[HSE06 hybrid DFT] ordered Mg₀.₂₅Zn₀.₇₅Se in P4̄3m, P atom occupying a Zn lattice site, chemically ordered alloy: photoluminescence linewidth at room temperature for recombination of a valence-band hole with the defect in charge state 0 = 0.54 eV
[DD-RSH-CAM] ordered Ga₀.₈₇₅Al₀.₁₂₅As in F4̄3m, Cu atom occupying a Ga lattice site, ordered compound, not a random alloy, Wyckoff site 4a, 4 × As at d_avg = 2.46 Å (remark: may be too deep; this method missed its lab check on levels): photoluminescence linewidth at room temperature for recombination of a valence-band hole with the defect in charge state -2 = 0.23 eV
[DD-RSH-CAM] Ga3AlP4 in P-43m, Nb on Ga's site, an ordered alloy: emission linewidth at room temperature for electron capture by the +1 charge state = 0.22 eV
[HSE06 hybrid DFT] YAG (yttrium aluminium garnet) in Ia3̄d, Cd atom occupying an Al lattice site, 16a site, CN = 6 (O), d_avg = 1.92 Å (remark: a lower state may be missing; not checked against measurements): emission linewidth at room temperature for electron capture by the 0 charge state = 0.62 eV
[HSE06 hybrid DFT] tetragonal perovskite barium metatitanate, interstitial Pd atom (remark: the perfect host is probably unstable at 0 K; a lower state may be missing; this method missed its lab check on levels): photoluminescence linewidth at room temperature for recombination of a valence-band hole with the defect in charge state +1 = 0.74 eV
[DD-RSH-CAM] cubic scandium sesquioxide, Li atom occupying a Sc lattice site, 8a site, CN = 6 (O), d_avg = 2.12 Å: emission linewidth at room temperature for electron capture by the -1 charge state = 0.76 eV
[DD-RSH-CAM] ordered Mg₀.₅Zn₀.₅Se in P4̄m2, Ag atom occupying a Mg lattice site, chemically ordered alloy (remark: a lower state may be missing; this method missed its lab check on levels): emission linewidth at room temperature for electron capture by the 0 charge state = 0.30 eV
[HSE06 hybrid DFT] Al₇BN₈ in Cm, Bi atom occupying a B lattice site, chemically ordered alloy: emission linewidth at room temperature for electron capture by the +1 charge state = 0.60 eV
[DD-RSH-CAM] ordered In₀.₅Al₀.₅P in P4̄m2, Ir atom occupying an In lattice site: photoluminescence linewidth at room temperature for recombination of a valence-band hole with the defect in charge state -1 = 0.25 eV
[DD-RSH-CAM] ordered Mg₀.₁₂₅Zn₀.₈₇₅Se in F4̄3m, As atom occupying a Zn lattice site, ordered-alloy cell, site 4b, Se coordination number 4, mean interatomic distance to these Se atoms 2.47 Å: photoluminescence linewidth at room temperature for recombination of a valence-band hole with the defect in charge state 0 = 0.50 eV
[HSE06 hybrid DFT] galena (lead monosulfide), Ru atom occupying a Pb lattice site (remark: this method missed its lab check on levels): photoluminescence linewidth at room temperature for recombination of a valence-band hole with the defect in charge state 0 = 0.25 eV
[HSE06 hybrid DFT] ordered In₀.₂₅Al₀.₇₅As in P4̄3m, Ca atom occupying an In lattice site, chemically ordered alloy (remark: not converged with the cell's size; not checked against measurements): emission linewidth at room temperature for electron capture by the 0 charge state = 0.29 eV